{"compound": "SrCa₂MgPb₂", "space_group": "Pmn2₁", "system": "(100) facet, film thickness 10.2 Å", "method": "HSE06", "remark": "doubtful: the step to a band edge, which was taken from another method's bands, may not hold here", "computed bandgap [eV]": 0.00}